{"formula": "V_O with added H near the a-Al₂O₃/a-In₃GaZn₂O₈ interface", "case": "at a depth of 0.6 Å in amorphous In₃GaZn₂O₈ from interface 2", "xc": "r2SCAN meta-GGA", "remark": "one site in one model; the glass itself may hold the carrier; the passivant doesn't stay bonded at the defect; the same calculation in HSE06 missed its lab check", "transition level above valence band of amorphous In3GaZn2O8 (+3/+1) [eV]": 1.18}
{"formula": "defect complex of W_In and H near the interface of amorphous HfO₂ on amorphous In₃GaZn₂O₈", "case": "at a depth of 6.6 Å in amorphous In₃GaZn₂O₈ from interface 1", "xc": "HSE06 hybrid DFT", "remark": "one site in one model; one charge is only metastable; the glass itself may hold the carrier; this method missed its lab check", "transition level above valence band of amorphous In3GaZn2O8 (+4/+3) [eV]": 2.39}